Computed values

GGA-PBEsol run on MoIr2Co (space group I4/mmm) finished: magnetic moment = 0.29 μB per atom
r²SCAN run on (110)-oriented MnRh5In4 surface (space group P4/mmm, no. 123), 4.5 Å thick finished: magnetic moment = 0.50 μB per atom
GGA-PBEsol run on (100)-oriented SmScSi surface (space group I4/mmm, no. 139), 4.2 Å thick finished: magnetic moment = 2.17 μB per atom
GGA-PBEsol run on ordered PuSe0.25S0.75 (space group Pm-3m, no. 221) finished: magnetic moment = 2.78 μB per atom